Simulation summary

Crystal & Space group & System & Theory & Ionisation energy (IE) of the most stable crystal face calculated with HSE06 [eV] & Electron affinity (EA) from the HSE06 hybrid functional [eV] \\
\hline
defect chalcopyrite Al$_{2}$HgSe$_{4}$ (100) & - & - & HSE06, with the vacuum from r²SCAN+rVV10 & 7.09 & 4.53 \\
K4Li2BiSb & Pmma & (100) surface & HSE06, with the vacuum from r²SCAN+rVV10 & 1.94 & 0.90 \\
CsLuO2 & P63/mmc & (0001) surface & HSE06, with the vacuum from r²SCAN+rVV10 & 2.31 & -1.71 \\
monoclinic AgBiO$_{2}$ (001) & P2$_{1}$/m & - & HSE06, with the vacuum from r²SCAN+rVV10 & 5.50 & 3.29 \\
rhombohedral K$_{4}$P$_{2}$Zn (0001) & R$\bar{3}$m & - & HSE06, with the vacuum from r²SCAN+rVV10 & 2.84 & 1.15 \\
trigonal Ga$_{2}$O$_{6}$U (10$\bar{1}$1) & P$\bar{3}$1m & - & HSE06, with the vacuum from r²SCAN+rVV10 & 9.13 & 5.96 \\
SrLiAsS₄(100) & I4̄, No. 82 & - & HSE06, with the vacuum from r²SCAN+rVV10 & 6.34 & 4.26 \\
rhombohedral AlGaS$_{3}$ (0001) & R$\bar{3}$m & - & HSE06, with the vacuum from r²SCAN+rVV10 & 7.91 & 5.18 \\
hexagonal BiK$_{2}$Li (0001) & P6$_{3}$/mmc & - & HSE06, with the vacuum from r²SCAN+rVV10 & 1.99 & 1.21 \\
CdGa2Se2S2 & P21 & (100) surface & HSE06, with the vacuum from r²SCAN+rVV10 & 7.34 & 4.46 \\
triclinic Cl$_{2}$S$_{2}$Zr (001) & P$\bar{1}$ & - & HSE06, with the vacuum from r²SCAN+rVV10 & 6.75 & 4.38 \\
SrGa2Se4 & Cccm & (011) surface & HSE06, with the vacuum from r²SCAN+rVV10 & 6.51 & 3.76 \\